Calculated properties

Q: What does HSE06 hybrid DFT give for the (Sr_Zr–Ge_Zr) defect complex in monoclinic zirconium(IV) oxide (charge -1, spin 1/2, about C1 symmetry, nucleus: Ge with 6 O at 1.85 to 2.05 Å, part of the defect, 2.92 Å from the atom with the most spin) (remark: this charge is never the stable one)?
A: The ⁷³Ge NQCC (eQV_zz/h) is 8.97 MHz, the η is 0.48, the net spin within the atom's Voronoi cell is -0.005 electrons, the s contribution to the site's PAW-sphere spin magnetisation is -0.002 electrons and the p-orbital spin population in the atom's PAW sphere is -0.005 electrons.

Task: estimate the rev-vdW-DF2 result for silicon in-diffusion at the stepped Mo(321) surface (1.8 Si/nm², surface → subsurface (2.15–4.3 Å), most stable sites) (remark: not checked against measurements; a whole plane shifted sideways, so it may depend on the slab's size; a lower route may have been missed; the saddle leads to a state with a displaced host atom).
Answer: overall energy barrier without zero-point correction 6.85 eV, zero-point energy (ZPE) contribution to the activation barrier 0.02 eV and attempt frequency ν_0 (T = 300 °C) 1.9e+12 s⁻¹

Q: What does rev-vdW-DF2 give for the band of the Si-O stretch of OH bonded to Si (mixed with the bend of OH bonded to Si; motion of the slab's own bonds; the lower in wavenumber of 2 such; 3 modes per cell) at the reacting site before the step O-H* + HfCl4 → O-HfCl3* + HCl on Si0.5Ge0.5(100) surface with OH on the dimer Si and H on the dimer Ge, in a zigzag pattern along each row (A_cell = 1.2 nm²) (remark: one random arrangement of the alloy)?
A: The intensity-weighted harmonic frequency ΣI_iω_i/ΣI_i is 776 1/cm.

Q: What does r²SCAN + T-matrix and Boltzmann transport give for a F_O center in ZnInGaO4 (IGZO) (No. 160) (ordered model, O site with 1 Ga and 3 Zn neighbors, q = +1, defect density 1e20 cm⁻³, without phonon-carrier scattering) (remark: this method missed its lab check on dopants that give free carriers; the defect's scattering is probably a little low; the real, disordered material conducts heat much less well)?
A: The mean phonon-defect scattering rate at 0.5 THz (force-constant perturbation only) is 0.0089 ns⁻¹ and the mean phonon-defect scattering rate at 1 THz (force-constant perturbation only) is 0.26 ns⁻¹.

Q: What does rev-vdW-DF2 give for the reaction SiH3N(CH3)2* → N(CH3)2* + SiH3* on Co/Si-terminated CoSi(100) precovered with 3.4 CO per nm² (lateral cell area: 1.17 nm²) (remark: this method missed its lab check on clean surfaces' barriers; only an estimate, as no saddle converged; the clean surface's value is doubtful)?
A: The change in apparent activation energy relative to the clean surface, both measured from the gas phase is 0.00 eV.

Q: What does RPBE//rev-vdW-DF2 give for the reaction Ir(acac)(CO)2* → Ir(acac)(CO)* + CO* on Ir(111) precovered with 5.6 CO per nm² (1.61 nm² cell, acac: acetylacetonate) (remark: the reactant is unbound in this method, so this means little)?
A: The intrinsic activation energy of the surface step, from the adsorbed reactant is 0.62 eV.

Task: estimate the G0W0@ωB97X-D3(BJ)//ωB97X-D3(BJ) result for gaseous WF5(OtBu) (name: (tert-butoxo)pentafluorotungsten) (remark: not checked against measurements).
Answer: binding energy of occupied level 1 counted down from the HOMO, degenerate levels counted once 12.2 eV, binding energy of occupied level 2 counted down from the HOMO, degenerate levels counted once 13.8 eV, binding energy of occupied level 3 counted down from the HOMO, degenerate levels counted once 14.1 eV, binding energy of occupied level 4 counted down from the HOMO, degenerate levels counted once 14.3 eV, binding energy of occupied level 5 counted down from the HOMO, degenerate levels counted once 14.4 eV and binding energy of occupied level 6 counted down from the HOMO, degenerate levels counted once 14.4 eV

Q: What does LAK on r²SCAN geometries give for an In atom (bonded to 5 O; 3.50 Å from the defect) at an O vacancy (charge 0; the missing O was bonded to 3 In; nearest metals In at 1.9 Å, In at 1.9 Å, In at 2.5 Å, In at 3.0 Å and Ga at 3.4 Å) in amorphous mixed oxide of indium, gallium and zinc in the atomic proportions 3:2:1 (remark: such values missed their lab check, which had only other elements; a learned potential made the glass)?
A: The quadrupole coupling constant C_Q of ¹¹⁵In is 113 MHz.

Task: estimate the rev-vdW-DF2 result for SiH3CH3 adsorbed on Si-terminated Mo3Si(110) precovered with 5.9 I per nm² (1.35 nm² cell) (remark: a rough estimate, and no saddle; the path's top lies elsewhere).
Answer: E_pen through the adlayer (relative to the gas phase) 1.21 eV

Task: estimate the binary-encounter-Bethe (BEB) theory on G0W0 levels//ωB97X-D3(BJ) result for gaseous VI2 (name: vanadium diiodide) (remark: not checked against measurements).
Answer: maximum total ionisation cross section by electron impact 14.6 Å² and electron impact energy at maximum σ_ion 58 eV

Q: What does r2SCAN meta-GGA give for GaN (hexagonal, P63mc) with 2.78% Pb occupancy on the Ga site (1.2×10²¹ cm⁻³) (periodic dopants in the neutral charge state, lattice vectors of the r2SCAN-relaxed undoped host, spin-orbit effects omitted) (remark: not checked against measurements; its carriers are neither clearly free nor bound)?
A: The change in VBM energy due to doping, with the host atom cores as reference is 0.007 eV, the retained spectral weight at the valence band maximum (VBM) is 93 %, the Pb contribution to the valence band maximum is 0.9 % and the exchange splitting of the valence band maximum (minority minus majority spin) is 0.046 eV.

Q: What does HSE06 ΔSCF on r²SCAN+rVV10 geometries give for an O atom (in C9H21O3Ti; bonded to C and Ti; accepting an H bond from O; one of 3 alike) of the adsorbed product of the step O-H* + Ti(OiPr)4 → O-Ti(OiPr)3* + iPrOH on amorphous Ta2O5 with 4.7 OH per nm² (coverage 0.79 per nm²) (remark: its lab check passed, but had no case like this; one small patch, and a learned potential made the glass; the surface is metastable, as it has a lower form; the product may have lower forms)?
A: The binding energy E_b of the oxygen 1s level with respect to the vacuum level of the surface without adsorbates (calibrated to one measured line) is 535.74 eV and the O 1s core-level shift with respect to the substrate line is 0.43 eV.

Task: estimate the r²SCAN ΔSCF on r²SCAN+rVV10 geometries result for an O atom (bonded to C, and to Hf of the surface) of intact adsorbed Mo(CO)6 on amorphous HfO2 with 6.7 F atoms/nm² (adsorbed at an areal density of 0.84/nm²) (remark: its lab check passed, but had no case like this; one small patch, and a learned potential made the glass; the surface is metastable, as it has a lower form).
Answer: binding energy E_b of the oxygen 1s level with respect to the vacuum level of the surface without adsorbates (calibrated to one measured line) 539.78 eV, O 1s core-level shift with respect to the substrate line 4.15 eV, ΔBE_initial(O 1s) vs. substrate peak 3.51 eV and O 1s final-state shift vs. the substrate line 0.64 eV

Q: What does RPBE on r²SCAN geometries give for Sb migration by the vacancy mechanism in Re (P63/mmc) (on Re's site, paired with a vacancy of Re) (remark: the same calculation in r2SCAN missed its lab check on differences between solutes)?
A: The intrinsic diffusion activation energy (equilibrium vacancies) is 4.46 eV and the E_a for diffusion at constant c_v is 1.33 eV.

Task: estimate the optB88-vdW//rev-vdW-DF2 result for the elementary step Zr(CH3)Br3* → ZrBr3* + CH3* on the Al-terminated D0₂₃-ZrAl3(110) slab (remark: this method puts whole depositions too far uphill).
Answer: reaction energy with each species adsorbed separately 0.40 eV

Q: What does r²SCAN+rVV10//rev-vdW-DF2 give for the reaction CH2CHCH* → CH2CCH* + H* on Al/Rh-terminated RhAl(110) precovered with 5.9 Al(CH3) per nm² (1.01 nm² cell) (remark: the same calculation in rev-vdW-DF2 missed its lab check on clean surfaces' barriers; the layer rearranges into a higher form than its reference, and a lower one may exist; an adsorbed state may be short-lived; the barrier may be far too high, as the path may not begin at the reactant's lowest pose; only an estimate, as no saddle converged)?
A: The intrinsic activation energy of the surface step, from the adsorbed reactant is 1.23 eV.

Q: What does PBEsol on HSE06 geometries give for an O vacancy (charge 0; 1.9 Å into the amorphous Al2O3 from the interface; nearest its centre are Al at 1.7 Å, Al at 1.7 Å and Al at 2.0 Å) in a stack of non-crystalline Al2O3 on the (-201) plane of beta-phase Ga2O3 (remark: atoms' shifts narrowly missed their lab check; one small model of the interface; the glass has partly ordered)?
A: The defect-induced Al 2p core-level binding energy shift (initial-state approximation, single atom at 1.7 Å from the defect centre, lower-valued of 2 groups there) is 0.05 eV, the defect-induced Al 2p core-level binding energy shift (initial-state approximation, single atom at 1.7 Å from the defect centre, higher-valued of 2 groups there) is 0.24 eV, the initial-state shift in the 2p binding energy of one aluminum atom caused by the defect centered 2.0 Å away is 0.17 eV, the initial-state shift in the 1s binding energy of one oxygen atom caused by the defect centered 2.4 Å away is 0.28 eV, the initial-state shift in the 1s binding energy of one oxygen atom caused by the defect centered 2.6 Å away is 0.14 eV and the initial-state shift in the 1s binding energy of one oxygen atom caused by the defect centered 2.7 Å away is 0.05 eV.

Q: What does r²SCAN+rVV10 give for a shorted capacitor of wurtzite Al0.67Sc0.33N (0001) between W(110) electrodes (8 cation planes thick, ordered alloy with zigzag chains of the rarer cation, bcc W strained to fit the film, abrupt single-domain model, with 1/3 N removed for each outermost cation at its top interface) (remark: not checked against measurements; such voltages were far off in lab checks, mostly with the wrong sign)?
A: The (φ_n^top − φ_n^bottom)/e at zero displacement field is -0.18 V.

Q: What does LAK on r²SCAN geometries give for a Zn atom (bonded to 4 O; 3.98 Å from the defect) at an O vacancy holding one H (charge -1; as H on metal; the missing O was bonded to 2 In, 1 Ga and 1 Zn; nearest metals Zn at 2.0 Å, Ga at 2.1 Å, In at 2.3 Å, In at 2.5 Å and In at 3.2 Å) in amorphous mixed oxide of indium, gallium and zinc in the atomic proportions 3:1:1 (remark: such values missed their lab check; a learned potential made the glass; it may ionize in a larger cell; metals trap two of the electrons, and in HSE06 such forms are almost never as stable as charge +1)?
A: The zinc-67 quadrupolar coupling C_Q is 8.5 MHz.

Q: What does ωB97M-V/C-PCM//B3LYP-D4 give for the reaction of H3PO4 with SiF3–OSi(OH)3 (model compound for SiO2) that cleaves the Si–O linkage in aqueous solution (extra explicit waters: 2, etchant: 1 M, mechanism: associative) (remark: this method missed its lab check; the vibrations don't confirm a saddle)?
A: The G(TS4) − G(separated reactants) for Si-O cleavage at 25 °C is 51.9 kJ/mol.

Task: estimate the HSE06 on r²SCAN geometries result for a Ga atom (bonded to 5 O at 1.87 to 2.11 Å) in amorphous mixed oxide of indium, gallium and zinc in the atomic proportions 2:3:1 (quenched sample no. 8, free of defects) (remark: such values missed their lab check; a learned potential made the glass).
Answer: ⁷¹Ga C_Q -18.4 MHz

Q: What does DD-r²SCAN give for the (O_P–Mg_Ga) defect complex in zinc-blende gallium monophosphide (No. 216) (most stable configuration of each charge state) (remark: not checked against measurements)?
A: The relaxation volume in charge state -1 with the Fermi level at the valence band maximum is -7.4 Å3, the relaxation volume ΔV_rel of the -1 charge state, Fermi energy at the conduction band edge is -4.5 Å3, the minimum dE_f/dε over defect orientations for biaxial tensile strain in the (001) plane, q = -1, E_F at the VBM is 23 meV/%, the biaxial strain coefficient of the defect formation energy ((001) plane, tensile positive), highest value over all orientations, charge state -1, Fermi energy at the valence-band edge is 98 meV/%, the rate of change of the formation energy with uniaxial-stress tensile strain along [110], q = -1, Fermi energy at the valence band edge, lowest value over orientations is -28 meV/% and the upper limit over orientations of the formation energy vs. tensile strain slope, uniaxial stress along [110], charge -1, Fermi energy at the valence band edge is 76 meV/%.

Q: What does ωB97M-V/C-PCM//B3LYP-D4 give for the aqueous cleavage of the Ge-N bond of GeF3-NHGe(OH)3 (a cluster model of the oxidised surface of a nitride of Ge) by HCl (3 further explicit waters, etchant at 1 mol/L, its parts already together, associative path) (remark: this method missed its lab check; no saddle was found, so a constrained structure stands in for it)?
A: The relative Gibbs energy of transition state 5 (Ge–N scission, 25 °C, separated reactants = 0) is -17.2 kJ/mol.

Q: What does PBE0-D3(BJ)/SMD//B3LYP-D4 give for the aqueous cleavage of the Si-O bond of SiF3-OTi(OH)3 (a cluster model of a silicate of Ti) by water (helped by H3PO4) (3 further explicit waters, etchant at 1 mol/L, associative path) (remark: this method missed its lab check; includes the metal's uptake of water; the metal may hold too few waters; forms with a further bridge, which can be much lower, were left out)?
A: The relative free energy ΔG of the adduct INT3 at 25 °C with the separated reactants as reference is 18.5 kJ/mol, the relative Gibbs free energy of transition state 4 at 25 °C (Si–O bond cleavage and H transfer, separated reactants = 0) is 52.0 kJ/mol and the relative Gibbs energy of the post-reaction complex (25 °C, separated reactants as zero) is 19.4 kJ/mol.

Task: estimate the rev-vdW-DF2 result for cyclo[CH2CH2CH2CHCHCH] adsorbed on Si-terminated hexagonal MoSi2(10-11) (remark: this method missed its lab check).
Answer: E_f (vs. CH4(g), H2(g)) 4.80 eV

Task: estimate the r2SCAN meta-GGA result for the (H_i–H_i) defect complex in zinc-blende cadmium(II) telluride (No. 216) (in the q = 0 charge state) (remark: such values missed their lab check, which had only other elements).
Answer: Cd 3d binding-energy shift from the defect-free crystal in the initial-state approximation (average of 4 atoms 2.9 Å from the defect center) 0.00 eV, Te 3d binding-energy shift from the defect-free crystal in the initial-state approximation (average of 6 atoms 3.3 Å from the defect center) -0.02 eV, Cd 3d binding-energy shift from the defect-free crystal in the initial-state approximation (average of 7 atoms 5.4 Å from the defect center) 0.00 eV and Te 3d initial-state CLS (binding-energy scale, perfect-crystal reference) of one atom at a distance of 5.7 Å from the defect centre 0.01 eV

Q: What does ωB97X-D3(BJ) give for gaseous Zr(NHMe)(NMe2)3 (name: tris(dimethylamido)(methylamido)zirconium)?
A: The minimum Zr–N distance between central atom and ligand is 2.039 Å, the longest center-to-ligand Zr–N distance is 2.057 Å, the smallest nitrogen–zirconium–nitrogen angle is 108 degrees and the widest N–Zr–N angle is 111 degrees.

Task: estimate the PW6B95-D3(BJ)//ωB97X-D3(BJ) result for the gas-phase exchange reaction Sn(N(CH3)2)4 + SiH2Cl2 → Sn(N(CH3)2)3Cl + SiH2ClN(CH3)2 (remark: not checked against measurements; part of the path wasn't followed, so the barrier may be higher; a lower saddle may exist).
Answer: 298 K activation enthalpy for the singlet channel measured from the separated-reactant asymptote -12.3 kJ/mol

Task: estimate the r2SCAN meta-GGA result for V_O + F near the Si4O5N2/Si(001) interface (distance from interface 1 into the amorphous Si4O5N2: 4.7 Å) (remark: one site in one model; shallow levels aren't counted; its depth differs with its charge).
Answer: charge state of lowest formation energy with E_F at the silicon valence band edge 1 e and defect charge state with the Fermi level at the Si conduction band edge 0.00 e

Task: estimate the transition-state theory on r²SCAN+rVV10 result for the reaction O-Ni(C5H5)* + HCOOH → O-Ni(O2CH)* + CpH (co-reactant's ligand exchange; following O-H* + NiCp2 → O-Ni(C5H5)* + CpH; the grafted Ni is bonded to one O of the surface) on hydroxylated (101) surface of α-cristobalite SiO2, 4.9 OH nm⁻², all single silanols (lateral cell area of 1.63 nm²) (remark: this method missed its lab check on barriers; a barrierless path may exist; a higher saddle may lie on the way; a spin crossing wasn't calculated; the products lie above the transition state).
Answer: log10 of the reaction rate per free site in s⁻¹ from the gas at 1 Torr and 100 °C 0.3, log10 of the reaction rate per free site in s⁻¹ from the gas at 1 Torr and 200 °C 0.2, log10 of the reaction rate per free site in s⁻¹ from the gas at 1 Torr and 300 °C 0.2, log10 of the reaction rate per free site in s⁻¹ from the gas at 1 Torr and 400 °C 0.2, log10(k/s⁻¹) from the adsorbed state at 100 °C 0.7 and log10(k/s⁻¹) from the adsorbed state at 200 °C 3.1

Q: What does r²SCAN on HSE06 geometries give for the (Vac_O–N_O) defect complex in MgO (magnesium monoxide) (No. 225) (charge +2, spin 1/2, about C2 symmetry, nucleus: Mg with 5 O at 2.08 to 2.13 Å and 1 N at 2.22 Å, 2.22 Å from the atom with the most spin, mean of 2 alike) (remark: the isotropic part lacks core polarization)?
A: The ²⁵Mg isotropic hyperfine coupling constant is 2.51 MHz and the anisotropic ²⁵Mg hyperfine coupling constant b (A∥ = a + 2b) is -0.14 MHz.

Task: estimate the r2SCAN meta-GGA result for Zn at the coincidence boundary between Ru (0001) and hexagonal wurtzite AlN (000-1) terminated by N (interfacial solute density of one atom per 0.76 nm², 4:3 surface cells in coincidence at 30°, AlN side strained by 0.5% and 0.5%) (remark: this method missed its lab check; an idealized interface, with no sites tried inside the AlN; includes a transfer of charge that parted faces wouldn't have).
Answer: Rice-Wang change in cleavage work per impurity atom (negative when embrittling), impurity left on the AlN side of the cleaved interface -1.60 eV and areal change in work of separation caused by the solute (negative if embrittling), solute on the AlN fracture surface -0.34 J m⁻²